Simulation summary

r2SCAN meta-GGA predicts that Ti4In3 in P6/mmm has a Ti 3d electron count per atom (filled states) of 2.9, a Ti 3d-band center vs. EF (occupied states) of -1.08 eV, an In 5s electron count per atom (filled states) of 1.0, an In 5s-band center vs. EF (occupied states) of -6.51 eV, an In 5p electron count per atom (filled states) of 2.6 and an In 5p-band center vs. EF (occupied states) of -3.32 eV.
r2SCAN+rVV10 predicts that K3Ho2TmSe6 in C2/m has a dNN(Tm–Se) of 2.84 angstrom, a dNN(Ho–Se) of 2.86 angstrom and a dNN(K–Se) of 3.25 angstrom.
r2SCAN shifted to the HSE06 gap gives magnetoplumbite-type SrGa12O19 an ordinary refractive index at 589 nm of 1.92 and a n (E ∥ c, λ = 589 nm) of 1.91.
r2SCAN meta-GGA gives GdWB4 in Pbam a saturation magnetisation μ_0M_s of 1.27 T.